First-principles data

r²SCAN+rVV10 gives BaGa2I4 [#12] an electron effective mass of 0.49 m_e.
r²SCAN+rVV10 shifted to the HSE06 gap predicts that Bi2OS2 [C2/m] has a calculated absorption onset relative to the band gap of 0.15 eV, a lowest photon energy with direct absorption coefficient α_dir ≥ 10 μm⁻¹ of 2.84 eV, an α_dir(589 nm) of 0.00 per μm and a limiting efficiency of a 0.5-micrometre-thick solar cell based on the direct absorption spectrum of 16.8 %.
r2SCAN gives rhombohedral samarium oxyfluoride an electron effective mass of 1.20 m_e.
r²SCAN+U gives MnGeO4 [#65] a V_zz at the Mn nucleus of -1.17 ×10²¹ V/m², a (V_xx − V_yy)/V_zz at the Mn site of 0.25, a magnitude of e²qQ/h at the Mn site of 9.37 MHz, a highest Mn NQR frequency of 2.78 MHz, a V_zz at the Ge nucleus of -3.48 ×10²¹ V/m² and a (V_xx − V_yy)/V_zz at the Ge site of 0.56.
r2SCAN predicts that NaHgCdF6 [Pc] has an electron occupation of the 5d subshell per mercury atom of 9.5, an occupied Hg 5d band center relative to the valence band maximum of -4.68 eV, an electron occupation of the 4d subshell per cadmium atom of 9.9, an occupied Cd 4d band center relative to the valence band maximum of -4.82 eV, an electron occupation of the 2p subshell per fluorine atom of 5.7 and an occupied F 2p band center relative to the valence band maximum of -1.91 eV.
r2SCAN gives Ba2AlGe3 [#69] an average volume per atom of 28.2 Å³/atom.
r2SCAN predicts that La2Rh8As [#38] has an average La Bader charge of 1.61 e, an average Rh Bader charge of -0.38 e and an average As Bader charge of -0.18 e.
r2SCAN gives LiHfNiAl [#216] a calculated min. direct gap of 1.37 eV and a calculated energy gap including spin-orbit interaction of 0.83 eV.
r2SCAN predicts that YInGaSn [Pmmm] has an electron occupation of the 4s subshell per gallium atom of 1.3, a band center ε_4s − E_F of occupied Ga states of -5.54 eV, an electron occupation of the 4p subshell per gallium atom of 1.9, a band center ε_4p − E_F of occupied Ga states of -3.06 eV, an electron occupation of the 5s subshell per tin atom of 1.3 and a band center ε_5s − E_F of occupied Sn states of -7.40 eV.
r²SCAN+U predicts that Ca2FePtO6 [#14] has a modulus of rigidity (G) of 74.7 GPa, a Young's modulus of 196 GPa, a Poisson's coefficient ν of 0.31, a calculated density of 6.23 g/cm3, a bulk modulus of elasticity of 172 GPa and a Ranganathan–Ostoja-Starzewski anisotropy index of 0.13.
r²SCAN shifted to the HSE06 gap predicts that Li2Mg3Cl8 [#12] has a refractive index n (λ → ∞) of 1.69, an electronic contribution to the dielectric constant of 2.85, a real refractive index (589 nm) of 1.71, a double refraction at long wavelengths of 0.008, a 589 nm birefringence of 0.009 and an Abbe number V_d of 51.
r²SCAN+rVV10 gives CdIn6Cl8 [#148] an average Cd Bader charge of 1.21 e, an average In Bader charge of 0.76 e and an average Cl Bader charge of -0.72 e.
r2SCAN predicts that YbIn2 [#194] has a modulus of rigidity (G) of 32.8 GPa, a Young's modulus of 80.6 GPa, a Poisson's coefficient ν of 0.23, a calculated density of 8.52 g/cm3, a bulk modulus of elasticity of 48.4 GPa and a Ranganathan–Ostoja-Starzewski anisotropy index of 0.38.
r2SCAN predicts that AgPdO2 [#98] has an average volume per atom of 13.5 Å³/atom.
r2SCAN gives Y4CTeSe2 [#10] an unscreened plasma energy of the conduction electrons of 2.88 eV, a minimum unscreened plasma energy over polarizations of 2.19 eV, a position of the lowest plasmon resonance of 16.25 eV, a solar absorptivity of the opaque material of 65 %, a daylight transmittance of a 10 nm film of 52 % and a spectral extent of optical hyperbolicity of 0.00 eV.
r2SCAN gives Co3GeSe5 [#10] a Fermi-level density of states of 0.26 per eV per atom.